Calculated properties

According to r2SCAN, MgZnO2 (P3m1) (at 300 K) has a phonon frequency below which 50% of the heat is carried for a grain size of 100 nm of 132 cm^-1 and a phonon frequency below which 90% of the heat is carried for a grain size of 100 nm of 339 cm^-1.

At the r2SCAN level, NaPdZr2F11 (C2/m) shows an energy above hull (E_hull) of 12 meV/atom, a crystal binding energy relative to isolated atoms of 5.14 eV atom⁻¹ and a crystallographic density Dx of 3.85 g/cm3.

At the r2SCAN with spin–orbit coupling level, HgCd2O3 (mercury cadmium oxide) (No. 44) (remark: The undoped crystal's own electrons and holes change the coefficient by 10 μV/K or more up to 10²⁰ per cm³ at 300 K, up to 10²⁰ at 600 K and up to 10²¹ at 900 K, and the second set's often at heavier doping and lower temperature too. Those values, of which some even have their sign reversed, hang on the gap, and on giving electrons and holes the same relaxation time. r2SCAN usually makes a gap too narrow. HSE06 gives these bands a gap of 0.29 eV) shows an undoped electrical conductivity over relaxation time along the c axis at 300 K of 0.83 ×10¹⁸ per Ω m s, an undoped electrical conductivity over relaxation time along the c axis at 600 K of 3.4 ×10¹⁸ per Ω m s and an undoped electrical conductivity over relaxation time along the c axis at 900 K of 6.6 ×10¹⁸ per Ω m s.

According to r2SCAN and HSE06, Cu3O2F2 (No. 14) has a static relative permittivity of 7.2.